DFT-PBEsol predicts that perovskite SrTiO3 with 1 Zn for Ti and 1 O vacancy in 8 formula units (lowest arrangement found, stress-free, space group P1, pseudocubic axes a ≤ b ≤ c) (remark: not checked against measurements) has a lattice parameter a of 3.881 Å, a b of 3.893 Å, a c lattice parameter of 3.909 Å, a volume per f.u. of 59.06 Å^3 and an average bond angle at anions shared by neighboring octahedra of 171.0 deg.

HSE06 on r2SCAN geometries predicts that an extra La atom in organosilicate glass (SiCOH) with one methyl group to three Si (charge +2, Fermi level at mid-gap, mean over cells' lowest sites) (remark: not checked against measurements; the glass is a bond-switching model) has a solution energy referenced to the isolated La atom of -4.18 eV.

PBEsol on rescaled r2SCAN geometries gives a freestanding 0.75 nm (110) film of cobalt disilicide (Fm3̄m) (thickness: 4 atomic layers, top-side adsorbate: ordered H at 5 atoms/nm², temperature: 300 K, transport direction: [11̄0]) (remark: not checked against measurements) a width-normalised ballistic conductance for a chemical potential shift of -0.2 eV of 6.23 G₀/nm, a width-normalised ballistic conductance for a chemical potential shift of -0.1 eV of 6.93 G₀/nm, a width-normalised ballistic conductance for a chemical potential shift of +0.1 eV of 6.09 G₀/nm and a width-normalised ballistic conductance for a chemical potential shift of +0.2 eV of 4.53 G₀/nm.

harmonic transition-state theory on optB88-vdW//rev-vdW-DF2 gives the loss of one H atom from adsorbed HCO to the Ni(111) surface, leaving CO* and H* (remark: the same calculation in rev-vdW-DF2 missed its lab check on barriers) a log10 of the forward rate coefficient in s⁻¹ at 200 °C of 10.9, a log10 of the forward rate coefficient in s⁻¹ at 300 °C of 11.3, a log10 of the forward rate coefficient in s⁻¹ at 400 °C of 11.6 and a log10 of the reverse reaction rate per site in s⁻¹ at unit coverages and 300 °C of -0.2.

r2SCAN+rVV10 gives the reaction C6H11O* + H2O → C6H12O + OH* at a full inhibitor layer of 3-hexyne (bound by hexyne + H* → C6H11*; 2.7 per nm²) on a-TiO₂ with an OH site density of 4.1 sites/nm² (1.46 nm² supercell) (remark: this method missed its lab check on layers' densities and losses; one patch of a glass that a learned potential made) an activation barrier from the adsorbed state of 0.91 eV, an apparent activation energy relative to the separated reactants of 0.02 eV, a reaction energy to the adsorbed products, relative to the separated reactants of -0.22 eV, a ΔE_rxn (separated reactants → separated products) of 0.43 eV and a product desorption energy of 0.65 eV.

r2SCAN with spin–orbit coupling + Boltzmann transport with a constant mean free path predicts that Mg₃Ni₂Ga (Fd3̄m) (r²SCAN geometry) (remark: the same calculation in r2SCAN missed its lab check) has a 295 K Hall concentration (unsigned, from the mean Hall coefficient) of 6.75 ×10²² cm⁻³ and a Hall mobility per nanometre of carrier mean free path (T = 295 K) of 0.612 cm² V⁻¹ s⁻¹.

r2SCAN ΔSCF predicts that the Ge_Al–C_Al complex in corundum (aluminum(III) oxide) (charge +2, atom: O with 1 C at 1.30 Å and 1 Al at 2.02 Å, 1.3 Å from the defect) (remark: such values missed their lab check) has an O 1s core-level binding energy shift from the defect-free crystal of 3.15 eV, an O 1s initial-state CLS vs. defect-free bulk of 3.24 eV and a core-hole screening component of the oxygen 1s XPS chemical shift vs. the defect-free crystal of -0.09 eV.

HSE06 on r2SCAN geometries predicts that an O atom (bonded to 1 In, 1 Ga and 1 Zn; 3.32 Å from the defect) at interstitial H (charge +1; as a hydroxyl; nearest metals Ga at 2.4 Å, Ga at 2.6 Å, In at 2.6 Å, Ga at 2.8 Å and Ga at 2.9 Å) in amorphous multicomponent oxide with In, Ga and Zn cations in a mole ratio of 1:4:1 (remark: such values missed their lab check; a learned potential made the glass; includes a lasting rearrangement of the glass) has a ¹⁷O C_Q of 5.44 MHz.